rev-vdW-DF2 gives the band of the bend of OH bonded to Si (mixed with the Si-O stretch of OH bonded to Si; motion of the slab's own bonds; the higher in wavenumber of 2 such; 4 modes per cell) at the reacting site before the step O-SiMe3* + Al2Me6 → O-Al2Me5* + SiMe4 (earlier: SiMe3(NMe2) binds at O-H and loses NMe2 as HNMe2) on α-cristobalite SiO2(101) with 4.9 single silanols per nm² (1.6 nm² cell) (remark: not checked against measurements) an integrated IR absorption intensity per cell, polarised along the surface normal of 33 km/mol.